Computed values

Calculations on Th2C2As (C2/c) with the Boltzmann equation for a metal (on r2SCAN's electron-phonon coupling, with PBEsol's spin-orbit correction) yield a r2SCAN electron mean free path at 300 K, including any spin-orbit correction of 7.6 nm, a phonon-limited electrical resistivity at 300 K (r2SCAN, including any spin-orbit correction) of 53.66 μΩ·cm, an electrical resistivity of a square nanowire 8 nm wide at 300 K (r2SCAN, with any SOC correction) of 38.6 μΩ·cm, a Drude relaxation time at 300 K of 10.87 fs, a ρ_max/ρ_min over directions (r2SCAN, SOC-corrected where applicable) of 15.88 and an electrical resistivity due to phonon scattering at 300 K in the direction of highest conductivity (r²SCAN plus any spin-orbit coupling correction) of 24.71 μΩ·cm.
With phonons alone in r2SCAN, at 300 K, we obtain for aluminum zirconium nitride (AlZr3N2) (P6_3/mmc) a r2SCAN electron mean free path at 300 K, including any spin-orbit correction of 4.3 nm and a phonon-limited electrical resistivity at 300 K (r2SCAN, including any spin-orbit correction) of 64.63 μΩ·cm.